First-principles data

We ran r2SCAN on trigonal ScHf3N2 in P-3m1, #164 and found that its shear modulus G is 76 GPa and its Young's modulus is 197 GPa.